Simulation summary

The (110) facet of In5Y4Ba [No. 123] (10.7 Å film) was studied in WC, where its WF equals 2.82 eV.

Within r2SCAN+SOC, the (100) surface of Zr4Ag3 [I4/mmm] (8.4 Å film) is found to have a WF of 3.38 eV.